Calculated properties

Formula & Space group & Case & Method & Remark & Result \\
\hline
ordered Ge0.25Si0.75 & No. 115 & Cu_i center, ordered phase of the alloy & DD-RSH-CAM & a lower state may be missing; a less sure level; may be too deep; less sure for a partly filled d or f shell; this method missed its lab check & transition level below conduction band (+1/0) 0.09 eV \\
interstitial H in amorphous In-Hf oxide (In:Hf = 5:1) & - & 155-atom sample no. 3 & HISS & a learned potential made the glass; not checked against measurements & transition level below conduction band (+1/-1, between each charge's most stable site, counting only the hydride at -1) -0.46 eV; transition level below conduction band (+1/-1, between each charge's most stable site) -0.37 eV \\
F occupying the oxygen site in amorphous 2:3:1 In-Ga-Zn oxide & - & mean of the values at the individual sites & DD-PBE0 & a learned potential made the glass; not checked against measurements; some of its traps are shallow in r2SCAN, and may ionise in a larger cell & transition level below conduction band (+1/-1) -0.28 eV \\
interstitial oxygen in amorphous gallium zinc oxide (Ga:Zn = 1:5) & - & at a site where it relaxes in charge state 0 to a peroxide ion, with O–Zn bonds of 2.02, 2.03 and 2.10 Å on one O and 1.96 and 2.16 Å on the other & HSE06 (relaxed in HSE06) & a learned potential made the glass; not checked against measurements, and a related check on crystals missed; one site in one model; a lower form exists; includes a lasting rearrangement of the glass & transition level below conduction band (-1/-2) 1.29 eV; transition level above valence band (0/-2) 1.45 eV; transition level above valence band (-1/-2) 1.22 eV \\
2H-MoS2 & No. 194 & Ni_i center & HSE06 & a lower state may be missing; less sure for a partly filled d or f shell; this method missed its lab check & transition level below conduction band (+1/0) 0.87 eV \\
O_i in a-In-Ga-Zn-O (In:Ga:Zn = 2:1:2) & - & site hosting a peroxide anion at net defect charge 0, cation–O distances 2.00 Å (Zn) and 2.14 Å (In) for one atom, 1.93 Å (Zn) and 2.27 Å (In) for the other & r2SCAN & a learned potential made the glass; not checked against measurements, and a related check on crystals missed; the RPA puts such levels lower in energy; one site in one model; includes a lasting rearrangement of the glass & transition level below conduction band (0/-2) 0.25 eV \\
interstitial hydrogen in amorphous indium magnesium oxide (In:Mg = 5:1) & - & averaged over samples & HISS & a learned potential made the glass; not checked against measurements & transition level below conduction band (+1/-1, between each charge's most stable site, counting only the hydride at -1) -0.95 eV \\
HfZrO4 & Cmmm & Br on O's site, on the 4g site with 1 Hf + 2 Zr neighbours at a mean 2.10 Å & DD-RSH-CAM & a lower state may be missing; a charge may not be stable; this method missed its lab check & transition level below conduction band (+1/0) 0.74 eV; transition level below conduction band (0/-1) 0.68 eV \\
free-standing ML h-BN containing the Ga_B–H adatom complex & - & - & r2SCAN+rVV10 & the conduction band edge is a weakly bound state; such values missed their lab check & transition level below conduction band (+1/0) 4.74 eV; transition level below conduction band (0/-1) 3.15 eV \\
O_i in a-In-Ga-Zn-O (In:Ga:Zn = 3:2:1) & - & site hosting a peroxide (O–O) dimer at q = 0, O neighbours In at 2.28, 2.43, 2.49 Å and O neighbours In at 2.14, 2.20, 2.43 Å & r2SCAN & a learned potential made the glass; not checked against measurements, and a related check on crystals missed; a single hole may be bound too weakly; one site in one model; a lower form of another sort isn't counted & transition level below conduction band (0/-1) 0.77 eV; transition level above valence band (0/-1) 0.57 eV \\
interstitial hydrogen in amorphous indium yttrium oxide (In:Y = 5:1) & - & mean of the values at the individual sites & HSE06 & a learned potential made the glass; not checked against measurements; the RPA puts such levels lower in energy & transition level below conduction band (+1/-1, counting only the hydride at -1) -0.92 eV \\
interstitial oxygen in amorphous indium gallium oxide (In:Ga = 1:5) & - & at a site where it sits at charge 0 as a peroxide ion, one O bonded to Ga at 1.87 and 2.12 Å, the other O to Ga at 1.89 Å & r2SCAN & a learned potential made the glass; not checked against measurements, and a related check on crystals missed; the RPA puts such levels lower in energy; one site in one model; includes a lasting rearrangement of the glass & transition level below conduction band (0/-2) 1.38 eV \\
interstitial oxygen in amorphous indium gallium oxide (In:Ga = 2:1) & - & site hosting a peroxide (O–O) dimer at q = 0, O neighbours In at 2.18, 2.23, 2.26 Å and O neighbours In at 2.17, 2.43, 2.56 Å & HISS & a learned potential made the glass; not checked against measurements, and a related check on crystals missed; a single hole may be bound too weakly; one site in one model; a lower form of another sort isn't counted & transition level below conduction band (-1/-2) 2.23 eV; transition level above valence band (-1/-2) 1.28 eV \\
F on O's site in amorphous Ga-Zn oxide (Ga:Zn = 1:1) & - & at an O site originally bonded to Ga at 1.85 Å, Ga at 1.86 Å, Ga at 1.87 Å & r2SCAN & a learned potential made the glass; not checked against measurements; one site in one model; the ion has left its site, so it's more like an interstitial near a neutral vacancy; includes a lasting rearrangement of the glass & transition level below conduction band (+1/-1) -0.46 eV \\
amorphous Ga2O3 with one O atom replaced by Cl & - & O site, originally CN = 3 with r(O–Ga) = 1.90, 1.90, 1.98 Å & HISS & a learned potential made the glass; not checked against measurements; one site in one model; one of its charges may have a lower form & transition level below conduction band (+1/-1) 0.05 eV \\
an O vacancy holding one H in amorphous Sn-Zn oxide (Sn:Zn = 2:1) & - & mean over sites & HSE06 & a learned potential made the glass; not checked against measurements; the RPA puts such levels lower in energy; some of its traps are shallow in r2SCAN, and may ionise in a larger cell; at some sites another trap is over 1 eV lower & transition level below conduction band (+1/-1) -0.79 eV; transition level below conduction band (+1/-1, after any downhill hop at each charge) -1.01 eV \\